Computed values

Ti5V3N2 (I4/mmm) / GGA-PBEsol (remark: doubtful: the cell and its end members may not have kept one structure) / formation energy referenced to the Pm-3m phases of Ti4N and V4N -6.225 meV atom⁻¹